Relaxed structures from a DFT study of interstitial Pt at the 90° Shockley partial in Si (Fd-3m)

They can include metastable forms and reference structures, such as a clean host or a free molecule. Learned potentials proposed many of the starting structures, and made any amorphous part.

The defect in the dipole's cell (PtSi576), relaxed in r2SCAN:
577
Lattice="18.8433 -18.9121 -0.0004 21.0148 18.9121 -0.0003 0 0 15.3992" pbc="T T T"
Si 23.086 -12.991 0.044
Si 18.675 -12.202 0.041
Si 25.257 -12.157 0.034
Si 11.953 -9.814 0.035
Si 14.187 -9.027 0
Si 9.704 -5.785 0.048
Si 26.253 9.062 0
Si 28.494 9.859 0.034
Si 15.169 12.169 0.039
Si 21.753 12.211 0.043
Si 21.014 -16.151 0.107
Si 16.578 -15.348 0.105
Si 16.461 -12.988 0.051
Si 7.474 -6.654 0.054
Si 9.693 -3.37 0.068
Si 31.773 -2.89 0.142
Si 5.066 -2.747 0.112
Si 35.386 2.76 0.115
Si 8.647 2.898 0.127
Si 4.345 3.569 0.103
Si 30.778 5.862 0.072
Si 32.993 6.713 0.062
Si 17.346 12.992 0.05
Si 23.968 12.999 0.051
Si 17.252 15.34 0.114
Si 23.87 15.359 0.098
Si 19.423 16.16 0.11
Si 37.959 -0.393 0.207
Si 2.484 0.403 0.201
Si 31.059 3.497 0.163
Si 4.74 -0.391 0.265
Si 35.706 0.4 0.271
Si 9.088 0.62 0.533
Si 31.322 -0.613 0.553
Si 29.038 -0.616 1.411
Si 11.357 0.629 1.421
Si 15.738 -0.394 1.685
Si 22.399 -0.387 1.749
Si 17.999 0.395 1.746
Si 24.659 0.399 1.691
Si 26.368 -5.929 1.84
Si 26.424 -3.593 1.798
Si 13.146 -3.47 1.822
Si 19.893 -3.541 1.822
Si 28.639 -2.899 1.781
Si 15.446 -2.739 1.814
Si 22.128 -2.738 1.811
Si 18.276 2.744 1.81
Si 24.969 2.749 1.809
Si 11.774 2.91 1.78
Si 20.51 3.55 1.821
Si 27.272 3.5 1.833
Si 13.987 3.597 1.796
Si 14.051 5.935 1.838
Si 15.3 -9.833 1.931
Si 21.948 -9.844 1.915
Si 28.52 -9.797 1.86
Si 17.53 -9.052 1.918
Si 24.144 -9.039 1.904
Si 30.737 -6.786 1.857
Si 17.559 -6.689 1.873
Si 24.162 -6.696 1.861
Si 19.791 -5.9 1.863
Si 13.086 -5.849 1.879
Si 20.627 5.909 1.862
Si 27.348 5.877 1.868
Si 16.256 6.704 1.86
Si 22.861 6.7 1.871
Si 9.686 6.799 1.856
Si 16.28 9.048 1.905
Si 22.896 9.063 1.916
Si 11.903 9.81 1.861
Si 25.128 9.849 1.93
Si 18.477 9.851 1.917
Si 17.712 -16.141 2.037
Si 19.905 -15.347 2.026
Si 13.107 -13.011 1.992
Si 19.79 -12.992 1.973
Si 15.331 -12.205 1.973
Si 21.987 -12.198 1.963
Si 10.819 -9.016 1.962
Si 10.828 -6.614 1.962
Si 32.917 -5.984 1.971
Si 6.317 -5.885 1.984
Si 6.243 -3.513 2.023
Si 34.99 -2.766 2.043
Si 8.464 -2.647 2.03
Si 5.441 2.769 2.039
Si 34.213 3.526 2.041
Si 7.568 3.662 2.039
Si 7.509 5.993 1.965
Si 29.608 6.646 1.97
Si 29.612 9.047 1.964
Si 18.443 12.203 1.968
Si 25.105 12.22 1.97
Si 20.639 13.002 1.974
Si 20.536 15.358 2.027
Si 22.732 16.152 2.031
Si 32.858 -3.653 2.05
Si 1.417 -0.4 2.121
Si 39.026 0.41 2.125
Si 32.008 2.634 2.132
Si 34.631 -0.42 2.217
Si 5.806 0.423 2.213
Si 8.085 -0.31 2.392
Si 32.346 0.29 2.416
Si 12.37 -0.303 3.415
Si 28.042 0.312 3.414
Si 25.746 -0.399 3.585
Si 14.663 0.407 3.584
Si 29.645 -3.747 3.733
Si 16.547 -3.538 3.746
Si 23.198 -3.531 3.738
Si 18.807 -2.751 3.743
Si 25.421 -2.743 3.715
Si 12.022 -2.644 3.738
Si 19.073 -0.4 3.678
Si 21.326 0.407 3.679
Si 14.991 2.75 3.713
Si 28.403 2.653 3.74
Si 21.6 2.758 3.739
Si 17.211 3.54 3.736
Si 23.862 3.545 3.739
Si 10.772 3.759 3.729
Si 18.642 -9.839 3.847
Si 25.227 -9.825 3.834
Si 27.423 -9.051 3.788
Si 20.856 -9.047 3.835
Si 14.197 -6.665 3.808
Si 20.884 -6.689 3.792
Si 27.425 -6.731 3.769
Si 29.643 -6.052 3.771
Si 16.451 -5.901 3.793
Si 23.098 -5.887 3.781
Si 17.32 5.897 3.78
Si 23.971 5.909 3.788
Si 10.779 6.063 3.768
Si 12.997 6.741 3.767
Si 19.535 6.699 3.791
Si 26.229 6.676 3.803
Si 13.001 9.061 3.788
Si 19.569 9.057 3.836
Si 26.256 9.059 3.848
Si 15.198 9.835 3.835
Si 21.784 9.852 3.845
Si 16.466 -12.986 3.904
Si 23.086 -12.991 3.894
Si 18.679 -12.199 3.893
Si 25.258 -12.158 3.884
Si 11.932 -9.845 3.885
Si 14.171 -9.046 3.851
Si 7.473 -6.649 3.905
Si 9.704 -5.783 3.899
Si 9.694 -3.368 3.918
Si 30.724 5.798 3.906
Si 32.955 6.667 3.907
Si 28.494 9.865 3.886
Si 15.169 12.168 3.89
Si 21.753 12.212 3.892
Si 17.342 13 3.898
Si 23.967 13 3.9
Si 23.87 15.36 3.948
Si 21.015 -16.151 3.959
Si 16.576 -15.345 3.955
Si 31.773 -2.892 3.988
Si 5.066 -2.745 3.961
Si 35.385 2.761 3.974
Si 8.648 2.898 3.975
Si 30.73 3.38 3.963
Si 4.346 3.569 3.954
Si 17.243 15.352 3.959
Si 19.419 16.161 3.959
Si 4.741 -0.39 4.115
Si 37.949 -0.393 4.053
Si 2.485 0.404 4.052
Si 35.692 0.402 4.12
Si 31.335 -0.615 4.409
Si 9.088 0.62 4.381
Si 29.056 -0.617 5.272
Si 11.356 0.629 5.27
Si 15.736 -0.395 5.534
Si 24.672 0.404 5.534
Si 26.429 -3.587 5.648
Si 28.644 -2.9 5.633
Si 22.409 -0.387 5.594
Si 17.997 0.395 5.595
Si 11.771 2.911 5.629
Si 13.984 3.598 5.645
Si 28.522 -9.798 5.71
Si 30.738 -6.787 5.707
Si 17.559 -6.69 5.722
Si 24.165 -6.693 5.711
Si 13.083 -5.852 5.728
Si 19.792 -5.9 5.712
Si 26.37 -5.925 5.688
Si 13.145 -3.472 5.671
Si 19.897 -3.541 5.67
Si 15.444 -2.74 5.664
Si 22.133 -2.736 5.659
Si 18.275 2.744 5.656
Si 24.968 2.75 5.657
Si 20.51 3.55 5.664
Si 27.272 3.483 5.669
Si 14.051 5.936 5.687
Si 20.628 5.908 5.709
Si 27.339 5.864 5.726
Si 16.256 6.705 5.71
Si 22.861 6.701 5.716
Si 9.688 6.799 5.706
Si 11.904 9.809 5.711
Si 13.097 -13.015 5.837
Si 19.793 -12.992 5.823
Si 15.323 -12.207 5.821
Si 21.989 -12.197 5.813
Si 15.297 -9.836 5.78
Si 21.95 -9.843 5.765
Si 17.528 -9.053 5.766
Si 10.814 -9.022 5.81
Si 24.145 -9.037 5.753
Si 10.826 -6.617 5.811
Si 32.917 -5.982 5.821
Si 6.314 -5.877 5.831
Si 7.51 5.993 5.815
Si 29.598 6.632 5.813
Si 16.279 9.049 5.756
Si 29.609 9.038 5.811
Si 22.896 9.064 5.763
Si 18.476 9.854 5.765
Si 25.127 9.85 5.775
Si 18.44 12.208 5.816
Si 25.105 12.221 5.818
Si 20.638 13.004 5.823
Si 17.707 -16.141 5.886
Si 19.902 -15.347 5.876
Si 32.856 -3.652 5.9
Si 6.243 -3.508 5.872
Si 34.985 -2.759 5.893
Si 8.464 -2.646 5.879
Si 31.962 2.662 5.913
Si 5.447 2.769 5.887
Si 34.187 3.525 5.878
Si 7.572 3.662 5.888
Si 20.533 15.359 5.876
Si 22.731 16.153 5.88
Si 1.412 -0.399 5.969
Si 39.019 0.41 5.971
Si 34.621 -0.411 6.07
Si 5.808 0.422 6.063
Si 8.087 -0.309 6.242
Si 32.34 0.322 6.265
Si 12.368 -0.303 7.264
Si 28.043 0.316 7.267
Si 25.748 -0.396 7.435
Si 14.66 0.407 7.433
Si 19.074 -0.4 7.525
Si 21.329 0.407 7.523
Si 27.425 -9.049 7.637
Si 20.885 -6.689 7.641
Si 27.426 -6.729 7.617
Si 29.645 -6.052 7.62
Si 16.451 -5.901 7.642
Si 23.099 -5.886 7.63
Si 29.65 -3.747 7.584
Si 16.547 -3.538 7.594
Si 23.2 -3.53 7.587
Si 18.808 -2.751 7.59
Si 25.422 -2.74 7.564
Si 12.021 -2.644 7.587
Si 14.987 2.75 7.56
Si 28.396 2.659 7.59
Si 21.593 2.759 7.583
Si 17.206 3.541 7.581
Si 23.852 3.549 7.579
Si 10.773 3.758 7.581
Si 17.32 5.897 7.629
Si 23.964 5.912 7.637
Si 10.78 6.063 7.619
Si 12.998 6.741 7.617
Si 19.535 6.7 7.638
Si 13.002 9.061 7.639
Si 23.089 -12.99 7.743
Si 18.677 -12.2 7.741
Si 25.26 -12.157 7.734
Si 11.931 -9.845 7.734
Si 18.641 -9.84 7.696
Si 25.229 -9.824 7.683
Si 14.17 -9.046 7.7
Si 20.855 -9.047 7.684
Si 14.197 -6.665 7.657
Si 7.47 -6.643 7.748
Si 9.703 -5.783 7.746
Si 26.218 6.682 7.65
Si 19.57 9.057 7.683
Si 26.251 9.063 7.696
Si 15.198 9.837 7.686
Si 21.784 9.852 7.694
Si 28.487 9.875 7.725
Si 15.168 12.171 7.741
Si 21.753 12.212 7.74
Si 17.341 13.002 7.747
Si 23.968 13 7.749
Si 21.025 -16.151 7.801
Si 16.563 -15.348 7.799
Si 16.462 -12.988 7.751
Si 9.693 -3.368 7.767
Si 31.775 -2.886 7.838
Si 5.067 -2.747 7.811
Si 35.364 2.759 7.815
Si 8.648 2.898 7.827
Si 30.732 3.383 7.797
Si 4.353 3.57 7.8
Si 30.719 5.802 7.752
Si 32.952 6.667 7.754
Si 17.24 15.355 7.808
Si 23.871 15.359 7.796
Si 19.417 16.162 7.809
Si 37.947 -0.393 7.903
Si 2.486 0.403 7.898
Si 4.741 -0.392 7.964
Si 35.689 0.402 7.972
Si 9.089 0.62 8.233
Si 31.334 -0.608 8.257
Si 29.055 -0.623 9.121
Si 11.358 0.629 9.121
Si 15.735 -0.395 9.381
Si 22.404 -0.387 9.442
Si 17.994 0.395 9.441
Si 24.666 0.404 9.381
Si 26.37 -5.926 9.537
Si 26.429 -3.589 9.497
Si 13.145 -3.471 9.52
Si 19.895 -3.541 9.519
Si 28.644 -2.904 9.482
Si 15.443 -2.74 9.512
Si 22.131 -2.736 9.507
Si 18.265 2.745 9.5
Si 24.943 2.752 9.498
Si 11.774 2.91 9.48
Si 27.233 3.502 9.494
Si 13.987 3.597 9.496
Si 20.494 3.552 9.505
Si 14.052 5.935 9.537
Si 15.297 -9.835 9.629
Si 21.951 -9.842 9.614
Si 28.522 -9.797 9.56
Si 17.528 -9.053 9.615
Si 24.146 -9.037 9.602
Si 30.739 -6.786 9.558
Si 17.559 -6.69 9.571
Si 24.165 -6.694 9.56
Si 19.791 -5.9 9.561
Si 13.083 -5.85 9.576
Si 20.624 5.91 9.558
Si 27.33 5.88 9.573
Si 16.257 6.704 9.56
Si 22.858 6.703 9.568
Si 29.583 6.671 9.639
Si 9.688 6.799 9.556
Si 16.28 9.048 9.605
Si 22.895 9.065 9.614
Si 29.601 9.063 9.648
Si 11.905 9.81 9.562
Si 18.477 9.851 9.614
Si 25.127 9.851 9.626
Si 17.727 -16.141 9.717
Si 19.916 -15.346 9.714
Si 13.098 -13.014 9.683
Si 19.794 -12.991 9.67
Si 15.325 -12.207 9.668
Si 21.99 -12.196 9.661
Si 10.813 -9.015 9.657
Si 10.826 -6.613 9.659
Si 32.916 -5.977 9.672
Si 6.317 -5.884 9.684
Si 6.244 -3.512 9.723
Si 34.986 -2.76 9.746
Si 8.464 -2.647 9.729
Si 5.443 2.769 9.738
Si 34.19 3.525 9.729
Si 7.57 3.662 9.74
Si 7.51 5.993 9.665
Si 18.443 12.204 9.662
Si 25.105 12.221 9.668
Si 20.639 13.002 9.672
Si 20.536 15.358 9.723
Si 22.733 16.151 9.729
Si 32.853 -3.644 9.754
Si 1.416 -0.401 9.817
Si 39.026 0.41 9.817
Si 31.969 2.641 9.751
Si 34.624 -0.412 9.924
Si 5.807 0.422 9.913
Si 8.086 -0.31 10.092
Si 32.338 0.31 10.127
Si 12.37 -0.303 11.115
Si 28.029 0.302 11.108
Si 25.737 -0.408 11.28
Si 14.663 0.406 11.284
Si 29.65 -3.742 11.437
Si 16.545 -3.537 11.443
Si 23.194 -3.534 11.436
Si 18.804 -2.752 11.438
Si 25.416 -2.748 11.412
Si 12.022 -2.645 11.438
Si 19.067 -0.401 11.372
Si 21.318 0.406 11.369
Si 28.33 2.648 11.403
Si 14.992 2.75 11.413
Si 21.565 2.759 11.424
Si 17.213 3.54 11.436
Si 23.812 3.549 11.413
Si 10.773 3.758 11.431
Si 18.644 -9.838 11.544
Si 25.228 -9.824 11.532
Si 14.173 -9.04 11.548
Si 20.857 -9.047 11.533
Si 27.424 -9.049 11.487
Si 14.198 -6.661 11.505
Si 20.883 -6.69 11.49
Si 27.427 -6.729 11.467
Si 29.646 -6.048 11.471
Si 16.451 -5.899 11.49
Si 23.097 -5.889 11.479
Si 30.673 3.474 11.522
Si 17.321 5.896 11.48
Si 23.961 5.911 11.488
Si 10.78 6.063 11.469
Si 12.998 6.741 11.467
Si 19.535 6.699 11.49
Si 26.218 6.684 11.506
Si 13.002 9.061 11.488
Si 19.57 9.057 11.534
Si 26.251 9.063 11.547
Si 15.198 9.836 11.535
Si 21.784 9.851 11.545
Si 16.604 -15.344 11.629
Si 16.469 -12.985 11.596
Si 23.086 -12.991 11.593
Si 18.681 -12.197 11.589
Si 25.258 -12.157 11.583
Si 11.933 -9.834 11.581
Si 7.473 -6.653 11.605
Si 9.704 -5.784 11.598
Si 9.693 -3.369 11.618
Si 35.425 2.76 11.631
Si 30.708 5.859 11.563
Si 32.954 6.683 11.592
Si 28.493 9.86 11.587
Si 15.169 12.17 11.589
Si 21.753 12.211 11.591
Si 17.345 12.994 11.593
Si 23.968 12.999 11.6
Si 23.871 15.359 11.646
Si 21.015 -16.151 11.655
Si 31.774 -2.869 11.693
Si 5.066 -2.747 11.661
Si 37.957 -0.395 11.748
Si 2.485 0.403 11.749
Si 8.648 2.898 11.677
Si 4.346 3.569 11.652
Si 17.251 15.343 11.651
Si 19.424 16.159 11.657
Si 4.74 -0.392 11.814
Si 35.704 0.4 11.818
Si 31.339 -0.588 12.135
Si 9.089 0.619 12.082
Si 29.042 -0.604 12.982
Si 11.358 0.629 12.971
Si 15.738 -0.395 13.234
Si 24.642 0.382 13.226
Si 26.425 -3.591 13.346
Si 28.639 -2.895 13.33
Si 22.387 -0.395 13.288
Si 17.999 0.395 13.294
Si 24.872 2.732 13.326
Si 11.774 2.91 13.33
Si 27.133 3.487 13.322
Si 13.987 3.597 13.346
Si 28.521 -9.797 13.41
Si 30.739 -6.786 13.408
Si 17.559 -6.687 13.42
Si 24.162 -6.696 13.409
Si 13.084 -5.852 13.427
Si 19.79 -5.901 13.41
Si 26.369 -5.928 13.386
Si 13.145 -3.472 13.37
Si 19.889 -3.543 13.367
Si 15.445 -2.74 13.363
Si 22.121 -2.743 13.355
Si 18.276 2.744 13.358
Si 20.509 3.55 13.368
Si 14.052 5.935 13.387
Si 20.625 5.909 13.41
Si 27.325 5.861 13.427
Si 16.257 6.704 13.41
Si 22.858 6.701 13.42
Si 9.687 6.799 13.405
Si 11.904 9.81 13.411
Si 13.105 -12.984 13.526
Si 19.791 -12.993 13.521
Si 15.334 -12.195 13.514
Si 21.987 -12.198 13.511
Si 15.304 -9.826 13.477
Si 21.948 -9.844 13.464
Si 10.813 -9.023 13.51
Si 17.533 -9.048 13.464
Si 24.144 -9.039 13.452
Si 10.825 -6.618 13.51
Si 32.916 -5.977 13.52
Si 6.316 -5.884 13.535
Si 34.308 3.567 13.534
Si 7.509 5.993 13.515
Si 29.601 6.612 13.517
Si 16.28 9.048 13.455
Si 29.608 9.025 13.513
Si 22.896 9.064 13.465
Si 18.477 9.852 13.465
Si 25.127 9.85 13.478
Si 18.443 12.205 13.514
Si 25.105 12.22 13.519
Si 20.64 13.002 13.523
Si 17.709 -16.143 13.58
Si 19.902 -15.348 13.573
Si 32.86 -3.645 13.6
Si 6.243 -3.512 13.573
Si 35.007 -2.789 13.593
Si 8.464 -2.647 13.58
Si 5.442 2.769 13.588
Si 7.569 3.662 13.589
Si 20.536 15.358 13.575
Si 22.733 16.152 13.58
Si 1.415 -0.4 13.668
Si 39.023 0.409 13.669
Si 32.216 2.59 13.717
Pt 29.861 2.829 13.653
Si 34.671 -0.452 13.771
Si 5.806 0.422 13.763
Si 8.085 -0.31 13.942
Si 32.417 0.268 13.998
Si 12.37 -0.304 14.965
Si 27.931 0.233 14.965
Si 25.672 -0.46 15.138
Si 14.663 0.406 15.134
Si 19.075 -0.398 15.227
Si 21.328 0.407 15.226
Si 28.117 2.552 15.246
Si 27.423 -9.049 15.337
Si 20.874 -6.699 15.341
Si 27.424 -6.73 15.317
Si 29.642 -6.05 15.32
Si 16.457 -5.893 15.342
Si 23.086 -5.905 15.33
Si 29.645 -3.745 15.281
Si 23.171 -3.556 15.287
Si 16.55 -3.533 15.295
Si 25.385 -2.786 15.263
Si 18.81 -2.748 15.291
Si 12.022 -2.645 15.288
Si 14.992 2.749 15.263
Si 21.593 2.759 15.292
Si 17.213 3.54 15.287
Si 23.852 3.545 15.293
Si 10.772 3.758 15.28
Si 17.321 5.896 15.33
Si 23.965 5.909 15.339
Si 10.779 6.063 15.318
Si 12.998 6.741 15.317
Si 19.536 6.699 15.341
Si 13.001 9.061 15.338
Si 18.638 -9.843 15.396
Si 25.226 -9.824 15.382
Si 20.851 -9.054 15.384
Si 14.205 -6.652 15.357
Si 26.218 6.682 15.353
Si 19.57 9.057 15.385
Si 15.198 9.836 15.384
Si 21.785 9.851 15.396
